compound & space group & method & result \\
\hline
Ti$_2$ZrMg & P4mm & r²SCAN & nearest neighbours (Ti–Ti) 2.84 Å; nearest neighbours (Mg–Mg) 2.95 Å; nearest neighbours (Zr–Zr) 2.95 Å \\
GaCu$_2$LaSi & I4mm & r²SCAN & nearest neighbours (Cu–Si) 2.40 Å; nearest neighbours (Cu–Ga) 2.48 Å; nearest neighbours (La–Cu) 3.22 Å \\
Zn$_4$Ag$_2$Sc$_3$ & C2/m & r²SCAN & nearest neighbours (Zn–Zn) 2.48 Å; nearest neighbours (Ag–Zn) 2.59 Å; nearest neighbours (Sc–Zn) 2.96 Å \\
KMg$_6$P$_7$O$_{24}$ & P2$_1$/m & r²SCAN & nearest neighbours (P–O) 1.50 Å; nearest neighbours (Mg–O) 2.00 Å; nearest neighbours (K–O) 2.71 Å \\
PaON & F-43m & r²SCAN & nearest neighbours (Pa–N) 2.34 Å; nearest neighbours (Pa–O) 2.34 Å \\
Ga$_7$Pd$_4$Mg$_3$ & C2/m & r²SCAN & nearest neighbours (Pd–Ga) 2.47 Å; nearest neighbours (Mg–Pd) 2.61 Å \\
Cu$_4$SrSi & Cmmm & r²SCAN & nearest neighbours (Cu–Si) 2.42 Å; nearest neighbours (Cu–Cu) 2.56 Å; nearest neighbours (Sr–Cu) 3.00 Å \\
Co$_4$ScB & P6/mmm & r²SCAN & nearest neighbours (Co–B) 2.03 Å; nearest neighbours (Co–Co) 2.39 Å; nearest neighbours (Sc–B) 2.81 Å; nearest neighbours (Sc–Co) 2.81 Å \\